Simulation summary

Mo(111) with adsorbed CH₂CHCC; r2SCAN+rVV10//rev-vdW-DF2 (remark: the same calculation in rev-vdW-DF2 missed its lab check); reaction energy of formation from gaseous CH₄ and gaseous H₂: 3.26 eV
Ti(HF)NF adsorbed on N/Ti-terminated TiN(100); r2SCAN+rVV10//rev-vdW-DF2 (remark: the same calculation in rev-vdW-DF2 missed its lab check; some starts fell apart, so it may be short-lived); formation energy (reference phases: Ti(s), HF(g), NH₃(g), H₂(g)): -2.65 eV